First-principles data

With DD-PBE0, we obtain for low-density amorphous InGaZnO4 (5.24 g/cm³) with one O atom replaced by N (O site with Zn–O = 2.00 Å and In–O = 2.04, 2.05 Å before defect formation) (remark: a learned potential made the glass; not checked against measurements, and a related check on crystals missed; a single hole may be bound too weakly; one site in one model) an effective electron correlation energy (U) of -0.26 eV.
Calculations on interstitial carbon near the interfaces of SiO2 on the polar basal faces of 4H-SiC (6.8 Å into the 4H-SiC from interface 1, the Si face, (0001), of 4H-SiC against SiO2, bonded to 1 C + 2 Si at charge +2, bonded to 1 C + 3 Si at charge -2) with HISS (remark: one site in one model; the same calculation in HSE06 missed its lab check) yield a defect effective U parameter centered on charge state 0 of 0.89 eV and a defect effective U parameter centered on charge state -1 of 0.47 eV.
With r2SCAN, we obtain for a single N-for-O substitution in an amorphous oxide with cation composition In:Ga:Zn = 1:2:1 (avg. over sites) (remark: a learned potential made the glass; not checked against measurements, and a related check on crystals missed; a single hole may be bound too weakly) an effective electron correlation energy (U) of 0.32 eV.
Calculations on an O-O dimer formed by self-trapped holes (peroxide, defect charge +2) in an amorphous oxide with cation ratio In:Ga:Zn = 2:1:1 (within a few Å of an O site at E_V, initially d(O–Ga) = 1.88 Å and d(O–Zn) = 1.88, 1.91 Å) with HSE06 (remark: a learned potential made the glass; not checked against measurements, and a related check on crystals missed; a single hole may be bound too weakly; one site in one model) yield an effective electron correlation energy (U) of -0.65 eV.
With HSE06 (relaxed in HSE06), we obtain for oxygen interstitial (O_i) in amorphous In-Ga oxide with In:Ga = 1:5 (site that forms a peroxide in charge state 0, with one O bonded to Ga at 1.97 and 2.01 Å and the other to Ga at 1.95 Å and In at 2.23 Å) (remark: a learned potential made the glass; not checked against measurements, and a related check on crystals missed; one site in one model) an effective electron correlation energy (U) of -1.08 eV.
With HISS, we obtain for O vacancy near the amorphous Al2O3/amorphous InGaZnO4 interface (a-Al2O3 side, 1.4 Å from interface 2, site with 3 Al nearest neighbors) (remark: one site in one model; a nearby site is lower; a lower state of another sort isn't counted; not converged with the cell's size; a lower structure may be missing; the same calculation in HSE06 missed its lab check) a defect effective U parameter centered on charge state +1 of -1.84 eV.
With HSE06, we obtain for interstitial oxygen near the interface between amorphous HfO2 and the underlying amorphous In3GaZn2O8 (0.4 Å into the amorphous In3GaZn2O8 from interface 1, bonded to 1 Hf + 1 O + 2 Zn at charge 0, bonded to 2 In + 2 Zn at charge -2) (remark: one site in one model; not converged with the cell's size; this method missed its lab check) a defect effective U parameter centered on charge state -1 of -1.00 eV.
Calculations on a single N-for-O substitution in an amorphous oxide with cation composition In:Ga:Zn = 2:1:3 (O site, originally CN = 3 with r(O–Zn) = 1.88, 1.92 Å and r(O–In) = 2.04 Å) with HSE06 (remark: a learned potential made the glass; not checked against measurements, and a related check on crystals missed; a single hole may be bound too weakly; one site in one model; includes a lasting rearrangement of the glass) yield an effective electron correlation energy (U) of -0.33 eV.
With HISS, we obtain for O vacancy near the amorphous HfO2/amorphous InGaZn4O7 interface (2.9 Å deep in the a-InGaZn4O7 layer measured from interface 2, bonded to 1 Ga and 3 Zn) (remark: one site in one model; a lower structure may be missing; the same calculation in HSE06 missed its lab check) a defect effective U parameter centered on charge state +1 of -0.45 eV.
With HISS, we obtain for interstitial H near the interface of HfO2/SiO2 on Si(001) (0.2 Å into the amorphous SiO2 from interface 1, the upper (001) face of Si against SiO2, bonded to 2 Si at charge +1, bonded to 1 Si at charge -1) (remark: one site in one model; its depth differs with its charge; the same calculation in HSE06 missed its lab check) a defect effective U parameter centered on charge state 0 of 0.06 eV.
With HISS, we obtain for an N vacancy near the interface of pseudomorphic Al0.25Ga0.75N on GaN(0001) (4.1 Å into the Al0.25Ga0.75N from interface 2, the N face, (000-1), of GaN against Al0.25Ga0.75N, at a site bonded to 1 Al + 3 Ga) (remark: one site in one model; the same calculation in HSE06 missed its lab check) a defect effective U parameter centered on charge state +2 of -0.05 eV, a defect effective U parameter centered on charge state +1 of 2.77 eV and a defect effective U parameter centered on charge state 0 of 0.19 eV.
Calculations on N on O's site in amorphous Ga-Zn oxide (Ga:Zn = 1:2) (at an O site originally bonded to Ga at 1.83 Å, Ga at 1.85 Å, Zn at 1.99 Å) with HSE06 (remark: a learned potential made the glass; not checked against measurements, and a related check on crystals missed; a single hole may be bound too weakly; one site in one model) yield an effective electron correlation energy (U) of 0.04 eV.
Calculations on a single N-for-O substitution in an amorphous oxide with cation composition In:Ga:Zn = 1:1:4 (avg. over sites) with r2SCAN (remark: a learned potential made the glass; not checked against measurements, and a related check on crystals missed; a single hole may be bound too weakly) yield an effective electron correlation energy (U) of 0.53 eV.
With HSE06, we obtain for Zn on Al's site near the interface of amorphous Al2O3 on amorphous InGaZn4O7 (5.2 Å into the amorphous Al2O3 from interface 1, at a site bonded to 4 O) (remark: one site in one model; this method missed its lab check) a defect effective U parameter centered on charge state 0 of -0.18 eV.
Calculations on oxygen interstitial (O_i) in amorphous Ga-Zn oxide with Ga:Zn = 1:5 (site optimized at q = 0 to a peroxide unit, with Zn neighbors 1.94 and 2.00 Å from one O and 1.96 and 1.97 Å from the other) with r2SCAN (remark: a learned potential made the glass; not checked against measurements, and a related check on crystals missed; a single hole may be bound too weakly; one site in one model) yield an effective electron correlation energy (U) of -0.04 eV.
With HSE06, we obtain for a Ga vacancy near the interface of Al2O3 on GaN(0001) (d = 0.8 Å from interface 1 into GaN, (0001) Ga-face of GaN abutting Al2O3, NN: 3 N + 1 O) (remark: one site in one model; includes a wider rearrangement of the stack; not converged with the cell's size; this method missed its lab check) a defect effective U parameter centered on charge state -2 of 0.51 eV.
Calculations on an O vacancy near the interface of SiO2 on Si-strained Si0.75Ge0.25(001) (a-SiO2 side, 2.1 Å from interface 2, site with 2 Si nearest neighbors) with HSE06 (remark: one site in one model; this method missed its lab check) yield a defect effective U parameter centered on charge state +1 of -1.61 eV.
Calculations on H interstitial near the o-HfO2(100)/a-SiO2 interface (0.8 Å inside a-SiO2 from interface 2, coordinated by 1 O (q = +1) or 2 Hf (q = -1)) with HISS (remark: one site in one model; the H stays a proton, with its electrons on the stack's own atoms; its depth differs with its charge; the same calculation in HSE06 missed its lab check) yield a defect effective U parameter centered on charge state 0 of -3.19 eV.
Calculations on O vacancy near the amorphous SiO2/amorphous InGaZnO4 interface (layer: amorphous SiO2, distance from interface 1: 0.3 Å, bonded atoms: 1 In + 1 Si + 1 Zn) with HISS (remark: one site in one model; a nearby site is lower; a lower state of another sort isn't counted; not converged with the cell's size; the same calculation in HSE06 missed its lab check) yield a defect effective U parameter centered on charge state +1 of -0.61 eV.
With r2SCAN, we obtain for a peroxide center from intrinsic hole trapping in amorphous In2O3 (q = +2) (on atoms near (within a few Å of) an O site of the highest valence state, which started with In bonds of 2.14, 2.21, 2.31 and 2.31 Å) (remark: a learned potential made the glass; not checked against measurements, and a related check on crystals missed; a single hole may be bound too weakly; one site in one model; the holes would rather be in the valence band) an effective electron correlation energy (U) of 0.12 eV.
With HSE06 (relaxed in HSE06), we obtain for O_i in a-In-Ga-Zn-O (In:Ga:Zn = 3:2:1) (at a site where it rests at charge 0 as a peroxide ion, with O bonded to Zn at 2.10 Å, In at 2.13 Å, In at 2.37 Å, and O bonded to Ga at 2.08 Å, In at 2.27 Å, In at 2.58 Å) (remark: a learned potential made the glass; not checked against measurements, and a related check on crystals missed; one site in one model) an effective electron correlation energy (U) of -1.10 eV.
With DD-PBE0, we obtain for O_i in a-In-Ga-Zn-O (In:Ga:Zn = 10:1:1) (where, in charge state 0, a peroxide bond joins an O with 2.13 and 2.20 Å bonds to In and an O with 2.14, 2.29 and 2.47 Å bonds to In) (remark: a learned potential made the glass; not checked against measurements, and a related check on crystals missed; a single hole may be bound too weakly; one site in one model) an effective electron correlation energy (U) of -0.11 eV.
With HSE06 (relaxed in HSE06), we obtain for interstitial O2 in a-InGaZnO with In:Ga:Zn = 1:4:1 (site bordering a void, molecular O2 with S = 1 for q = 0, O–Zn bond length 2.44 Å, other O without metal bonds) (remark: a learned potential made the glass; not checked against measurements, and a related check on crystals missed; one site in one model) an effective electron correlation energy (U) of -0.58 eV.
With TASK, we obtain for interstitial hydrogen near the Si4O5N2/Si(001) heterointerface (1.9 Å inside a-Si4O5N2 from interface 2, coordinated by 1 N (q = +1) or 1 Si (q = -1)) (remark: one site in one model; its depth differs with its charge; the same calculation in HSE06 missed its lab check) a defect effective U parameter centered on charge state 0 of -0.27 eV.